Computed values

LDA gives ordered MgS0.2Se0.8 [#139] (+1.5% biaxial (001) strain at constant perpendicular cell length) a mean electronic relative permittivity of 6.547, a long-wavelength refractive index (mean over directions) of 2.559 and a birefringence (extraordinary less ordinary index) of -0.015.
AFQMC predicts that zinc-blende ZnSe [#216] has a cohesive energy of 2.874 eV/atom. Measurements on it find a cohesive energy of 2.58 eV per atom (heats of formation).
r²SCAN predicts that Cs2SnTeO6 [#146] has a volume of 19.8 Å³ per atom.
MACE-MPA-0 (machine-learned potential) predicts that CsInS2 [I-4m2] has a volume of 30.9 Å³ per atom.
HSE06 predicts that antiperovskite Sc3InN [#221] has a density of states within about 0.4 eV of the Fermi level of 0.393 states/eV per atom.
HSE06 gives V10CuAg [#12] a formation energy of 0.11 eV per atom.
PET-OMat-S (machine-learned potential) gives Mg2GaSi [#5] a volume of 19.5 Å³ per atom.
r²SCAN predicts that Ca2ScTaO6 [#123] (remark: doubtful) has a hole mass (harmonic mean over directions) of 0.770 m_e.
PBEsol predicts that ordered Ta0.5Nb0.5P [#25] ((010) plane strained biaxially by +1.5%) has a lowest optical phonon at the zone centre (negative if imaginary) of 82.35 cm⁻¹.
PET-OMAD-S (machine-learned potential) gives Ca2Mg2Si3Ge3 [#6] a shear modulus (Hill average) of 17.44 GPa, a Young's modulus (Hill average) of 46.70 GPa, a highest zone-centre vibration of the computed cell of 385.6 cm⁻¹, an energy of mixing from CaMgSi3 and CaMgGe3 in the Pmn21 structure of -33.03 meV/atom, a Poisson's ratio (Hill average) of 0.339 and a longitudinal speed of sound in a polycrystal of 4.775 km/s.
HSE06 predicts that VRuCuZn [#216] has a theoretical band gap of 0.00 eV.
MACE-MPA-0 (machine-learned potential) gives Zr2Pd3Ag [#99] an elastic constant C44 of 59.92 GPa, a Poisson's ratio (Hill average) of 0.344, a longitudinal speed of sound in a polycrystal of 4.721 km/s, a transverse speed of sound in a polycrystal of 2.301 km/s and an elastic Debye temperature of 292.7 K.